{"compound": "amorphous HfO2 with 6.7 OH/nm²", "system": "reaction O-H* + Hf(NMe2)4 → O-Hf(NMe2)3* + HNMe2 (Hf(NMe2)4 = tetrakis(dimethylamido)hafnium) at a full inhibitor layer of butanoic acid (bound by nPrCOOH + OH* → C4H7O2* + H2O; 5.0 per nm²), less one molecule per cell,, surface cell area 1.19 nm²", "method": "r2SCAN+rVV10", "remark": "not checked against measurements; a surface atom is drawn up, over an unknown barrier; one patch of a glass that a learned potential made", "reaction energy (from the separated reactants to the adsorbed products) [eV]": -0.76, "reaction energy (from the separated reactants to the separated products) [eV]": -0.22}
{"compound": "bare W(110)", "system": "reaction [C5H7O2]* + MoCp2H2 → H* + [C5H7O2]MoH(C5H5)2* (MoCp2H2 = bis(cyclopentadienyl)dihydridomolybdenum) at a full inhibitor layer of acetylacetone (enol) (bound by Hacac → C5H7O2* + ½ H2; 2.7 per nm²), 1.48 nm² cell, gas at 10 Pa", "method": "transition-state theory on rev-vdW-DF2//r2SCAN+rVV10", "remark": "not checked against measurements; from a constrained structure, not a true saddle; the final products' energy is unknown; with estimated vibrations", "log10 of the net rate per site in s⁻¹, ignoring competing reactions (150 °C)": -61.1, "log10 of the net rate per site in s⁻¹, ignoring competing reactions (250 °C)": -49.6, "log10 of the net rate per site in s⁻¹, ignoring competing reactions (350 °C)": -41.8}
{"compound": "clean (100)-oriented TiN surface", "system": "MoCl5 adsorbed on a full inhibitor layer of ethanethiol (bound by EtSH → C2H5S* + ½ H2; 5.0 per nm²), less one molecule per cell,, surface cell area 1.78 nm²", "method": "r2SCAN+rVV10", "shortest distance from the molecule's Mo to an inhibitor's S [Å]": 2.57, "shortest distance from the molecule's Cl to the surface's Ti [Å]": 2.41, "height of the precursor's Mo above the undisturbed layer's top heavy atom [Å]": -0.6, "net Bader charge of the adsorbed molecule [e]": -1.20}
{"compound": "methylated a-SiO2 slab modeling SiOCH, bearing 2.8 Si-CH3 groups and 1.4 OH groups per nm²", "system": "bis(ethylcyclopentadienyl)manganese adsorbed, surface cell area 1.45 nm²", "method": "r2SCAN+rVV10", "remark": "includes a change of spin, on which the methods differ by about 1 eV; one patch of a glass that a learned potential made; the slab may have a lower form", "shortest distance from the molecule's C to the surface's H [Å]": 2.19, "net Bader charge of the adsorbed molecule [e]": 0.04}
{"compound": "clean Ru(10-10)", "system": "MoCl5 adsorbed on a full inhibitor layer of (dimethylamino)trimethylsilane (bound by SiMe3(NMe2) → SiC5H14N* + ½ H2; 2.2 per nm²), less one molecule per cell,, surface cell area 0.92 nm²", "method": "transition-state theory on r2SCAN+rVV10", "remark": "not checked against measurements; r2SCAN+rVV10's magnetism here may be an artefact; the inhibitors move aside, over an unknown barrier; with estimated vibrations", "Arrhenius activation energy of molecular desorption (400 °C) [eV]": 6.27, "log10 of the prefactor of molecular desorption in s⁻¹ (400 °C)": 19.1, "log10 of the rate constant of molecular desorption in s⁻¹ (250 °C)": -41.3, "log10 of the rate constant of molecular desorption in s⁻¹ (400 °C)": -27.8, "log10 of the rate constant of molecular desorption in s⁻¹ (550 °C)": -19.3}
{"compound": "clean Cu(100)", "system": "reaction HfCp(NMe2)3 → Hf(NMe2)3* + C5H5* (HfCp(NMe2)3 = (cyclopentadienyl)tris(dimethylamido)hafnium), surface cell area 1.01 nm²", "method": "RPBE//r2SCAN+rVV10", "remark": "not checked against measurements", "reaction energy (from the separated reactants to the adsorbed products) [eV]": 1.22}